First-principles data

According to r2SCAN on PBEsol geometries, substitutional S (Ta site) at the 1/2⟨111⟩ dislocation of edge character in Ta [Im3̄m, No. 229] (b = 1/2⟨111⟩, ξ ∥ ⟨112⟩, (110) glide plane, defect repeated periodically every 8.0 Å along the line) (remark: this method missed its lab check) has a segregation energy to the dislocation, sign chosen so that positive means attraction of 1.62 eV. At the r2SCAN meta-GGA level, a Zn atom (bonded to 5 O; to 4 O without the defect; 2.56 Å from the defect) at an O vacancy holding two H (charge +2; as one H on metal and a hydroxyl; the missing O was bonded to 4 Zn; nearest metals Zn at 1.9 Å, Zn at 2.0 Å, Zn at 2.4 Å, Zn at 2.7 Å and Zn at 3.5 Å) in amorphous Ga-Zn oxide (Ga:Zn = 1:5) (remark: not checked against measurements; a learned potential made the glass; without the cell's charged background, about 0.2 eV higher per unit of positive charge; with the core hole its sign may differ) shows a Zn 1s binding energy shift in the initial-state approximation, relative to the Zn mean in the pristine film of 0.32 eV and an initial-state Zn 1s core-level binding energy shift relative to the same atom in the defect-free structure of 0.26 eV. At the r2SCAN on r2SCAN+rVV10 geometries level, a Zr atom (bonded to 4 Cl, and to 2 N of the surface) of intact adsorbed ZrCl4 on AlN(101̄0) with one NH₂ on each surface Al atom and one H on each surface N atom (adsorbed at an areal density of 1.08/nm²) shows a Bader charge on Zr in the ground state of 2.44 e, a Bader charge on core-ionised Zr, counting the hole's positive charge of 2.36 e and a screening electrons gained by the adsorbate with the core hole (Bader count, which overstates charge transfer) of 0.32. According to DD-RSH-CAM, erbium substituting for magnesium (ErMg) in magnesium zinc oxide MgZnO₂ [Pmc2₁, No. 26] (chemically ordered alloy) has a nearest-neighbour Er–O distance, charge state +1 of 2.11 Å and an off-center distance of the Er dopant, charge state +1 of 0.08 Å. At the LAK on r2SCAN geometries level, an H atom (of a hydroxyl; nearest O at 0.992 and 1.79 Å; its O has Zn at 2.02 Å (which has 4 O), In at 2.18 Å (6 O), In at 2.37 Å (6 O)) at interstitial H (charge +1; as a hydroxyl; nearest metals Zn at 2.4 Å, In at 2.6 Å, In at 2.7 Å, In at 3.0 Å and In at 3.1 Å) in non-crystalline In-Zn oxide of metal composition In:Zn = 5:1 (remark: such values missed their lab check, which had only other elements; a learned potential made the glass) shows a C_Q(²H) of 0.212 MHz and an EFG asymmetry parameter η of 0.07. According to rev-vdW-DF2, the reaction Ta(N(CH3)2)2* → Ta(N(CH3)2)* + N(CH3)2* on Al-terminated Al3Ta(110) precovered with 17.2 Al per nm² (slab area 1.4 × 10⁻¹⁴ cm² per cell) (remark: this method missed its lab check on clean surfaces' barriers; the surface itself rearranges; an adsorbed state may be short-lived; a lower path, on which other bonds change too, may exist) has an Ea,rev (from separately adsorbed products) of 1.05 eV. According to PBE0-D3(BJ)//ωB97X-D3(BJ), the gas-phase ligand exchange InF3 + SiH(CH3)3 → InHF2 + SiF(CH3)3 (remark: not checked against measurements) has a ΔH of reaction at 298 K of -137.2 kJ/mol. According to HSE06 hybrid DFT, the strontium-tantalum pair (SrHf–TaHf) in hafnium zirconium oxide HfZrO₄ [Pc, No. 7] (polar orthorhombic phase, Hf and Zr in alternate (001) planes, charge -2, spin 1/2, about C1 symmetry, nucleus: Zr with 7 O at 2.07 to 2.23 Å, 3.44 Å from the atom with the most spin) (remark: hardly checked against measurements for such a metal; the isotropic part is numerically unsure by about 3 MHz; the isotropic part lacks core polarization) has a ⁹¹Zr hyperfine interaction tensor eigenvalue closest to zero of -9.63 MHz, a ⁹¹Zr principal hyperfine coupling constant of intermediate magnitude of -10.7 MHz and a largest-magnitude principal value of the ⁹¹Zr hyperfine tensor of -11.9 MHz. At the LAK on r2SCAN geometries level, an O atom (bonded to 1 In and 3 Zn; 3.76 Å from the defect) at an O vacancy holding one H (charge -1; as H on metal; the missing O was bonded to 2 In and 2 Zn; nearest metals Zn at 1.9 Å, In at 1.9 Å, Zn at 2.4 Å, In at 2.6 Å and Zn at 3.0 Å) in non-crystalline In-Zn oxide of metal composition In:Zn = 1:2 (remark: such values missed their lab check; a learned potential made the glass; it may ionize in a larger cell; metals trap two of the electrons, and in HSE06 such forms are almost never as stable as charge +1) shows a ¹⁷O C_Q of -0.89 MHz. According to r2SCAN+rVV10//rev-vdW-DF2, the reaction Co(CH2CHCH2)(CO)3* → Co(CH2CHCH2)(CO)2* + CO* on Co/Si-terminated CoSi(100) precovered with 5.1 CH3 per nm² (1.56 nm² cell) (remark: the same calculation in rev-vdW-DF2 missed its lab check on clean surfaces' barriers; the slab's lower magnetic state isn't used; the clean surface's value is doubtful) has a ΔΔE_TS (covered − clean, each vs. gas phase) of 1.28 eV. At the DFT (PBEsol) level, Nb_3 cluster on the clean TaC(100) surface (most favorable adsorption geometry found, cluster unreacted with the surface) (remark: the same calculation in r2SCAN+rVV10 missed its lab check) shows a −E_form per atom of the adsorbed cluster, relative to isolated adatoms (positive = stable) of 1.21 eV, an adatom detachment energy (one atom, final state an isolated adatom) of 1.37 eV and a ΔE per atom relative to bulk metal of 1.41 eV. At the HSE06 hybrid DFT level, the sodium-vacancy pair (NaMg–VMg) in rocksalt MgO (charge 0, spin 3/2, about Cs symmetry, nucleus: Mg with 6 O at 2.00 to 2.22 Å, 4.7 Å from the atom with the most spin) (remark: the isotropic part lacks core polarization) shows a smallest-magnitude principal value of the ²⁵Mg hyperfine tensor of 1.37 MHz, a principal value of A(²⁵Mg) with the second-largest magnitude of 2.22 MHz and a largest-magnitude principal value of the ²⁵Mg hyperfine tensor of 2.23 MHz.